DFT results

| Compound | Symmetry | Case | Method | Remark | Closest calcium–fluorine distance, charge state 0 [Å] | off-centre displacement of the Ca atom at charge 0 [Å] |
|---|---|---|---|---|---|---|
| rutile magnesium fluoride | P4_2/mnm | calcium incorporated on the magnesium sublattice (Ca_Mg) | HSE06 | this charge state isn't settled | 2.16 | 0.00 |